First-principles data

[DFT-LDA] Al3 Ga1 In4 N8 in Cm: reciprocal of the direction-averaged inverse hole effective mass = 0.381 m_0
[r2SCAN meta-GGA] Ag1 F4 Sc1 in R-3m (remark: doubtful): reciprocal of the direction-averaged inverse hole effective mass = 5.180 m_0
[DFT (PBEsol)] ScInAl2O6 in R3, -2% biaxial strain in the (0001) plane (remark: doubtful): reciprocal of the direction-averaged inverse hole effective mass = 2.078 m_0
[DFT (PBEsol)] Cd1 Mg1 Te2 in P3m1, at 2 GPa: reciprocal of the direction-averaged inverse hole effective mass = 0.307 m_0
[TASK] tellurium diiodide in P42/mnm: reciprocal of the direction-averaged inverse hole effective mass = 0.962 m_0
[DFT (PBE)] Ba3HfTi2O9 in P4/mmm, at 3 GPa (remark: doubtful): reciprocal of the direction-averaged inverse hole effective mass = 1.171 m_0
[DFT (PBEsol)] Ba1 O6 Sr1 Zr2 in Pmm2 (remark: doubtful): reciprocal of the direction-averaged inverse hole effective mass = 1.321 m_0
[TPSS] wurtzite magnesium sulfide: reciprocal of the direction-averaged inverse hole effective mass = 0.715 m_0
[r2SCAN meta-GGA] Nb4 Se15 Ta2 in Cm (remark: doubtful: the gap is so narrow that the bands may be inverted): reciprocal of the direction-averaged inverse hole effective mass = 1.130 m_0
[rVV10] BN in P63/mmc, -0.5% biaxial strain in the (0001) plane (remark: doubtful): reciprocal of the direction-averaged inverse hole effective mass = 1.159 m_0
[DFT (PBEsol)] scandium niobate in P-4m2 (remark: doubtful): reciprocal of the direction-averaged inverse hole effective mass = 1.335 m_0
[DFT (PBE)] Hf1 O4 Sn1 in P2/c: reciprocal of the direction-averaged inverse hole effective mass = 2.126 m_0
[PBE+D3(BJ)] Br1 Ga2 Sb1 in Cm (remark: doubtful): reciprocal of the direction-averaged inverse hole effective mass = 0.590 m_0
[optB88-vdW] YScGaN3 in Imm2: reciprocal of the direction-averaged inverse hole effective mass = 0.605 m_0
[DFT (PBE)] Br2 H1 Na1 Zn1 in Pmmm: reciprocal of the direction-averaged inverse hole effective mass = 0.855 m_0
[DFT (PBE)] Nb1 O8 Sc2 Ta1 in C2, at the lattice parameters of Y2TaNbO8: reciprocal of the direction-averaged inverse hole effective mass = 1.764 m_0
[AM05] C1 Ge7 Si8 in C2, biaxial ε∥ = +0.75%, (001) plane (remark: doubtful: the gap is so narrow that the bands may be inverted): reciprocal of the direction-averaged inverse hole effective mass = 0.198 m_0
[r2SCAN meta-GGA] Ge1 Sb4 Si1 Zn2 in Pc: reciprocal of the direction-averaged inverse hole effective mass = 0.096 m_0
[DFT (PBEsol)] Al1 Ga3 O6 in Cm, shear strain of +4.5% between the [100] and [010] directions: reciprocal of the direction-averaged inverse hole effective mass = 2.961 m_0, ΔE vs. the undeformed cell = 6.031 meV/atom, tangential stress = 4.191 GPa
[DFT (PBEsol)] PZT 50/50 in P4mm, biaxial ε∥ = +2.4%, (001) plane: reciprocal of the direction-averaged inverse hole effective mass = 0.550 m_0, ΔE vs. the undeformed cell = 8.890 meV/atom, mean in-plane normal stress in the tension-positive convention = 4.701 GPa
[PBE+U] Ti3GeO8 in P3m1, +2% biaxial strain in the (11-20) plane (remark: doubtful): reciprocal of the direction-averaged inverse hole effective mass = 1.496 m_0
[DFT (PBEsol)] La2Lu2N3F3 in Pm, +1% biaxial strain in the (001) plane: reciprocal of the direction-averaged inverse hole effective mass = 1.173 m_0, ΔE vs. the undeformed cell = 1.383 meV/atom, mean in-plane normal stress in the tension-positive convention = 1.631 GPa
[rSCAN] As3 Ga5 P2 in Imm2: reciprocal of the direction-averaged inverse hole effective mass = 0.183 m_0
[AM05] BaHfO2S in P4/mmm, on the lattice of PbHfO2S (remark: doubtful): reciprocal of the direction-averaged inverse hole effective mass = 1.534 m_0